Ni6Co3FeMn2 (Pmm2) by DFT-r2SCAN → density of states within about 0.4 eV of the Fermi level 0.661 states/eV per atom, spin polarisation near the Fermi level -50.64 %, largest spin moment on one atom 3.537 μB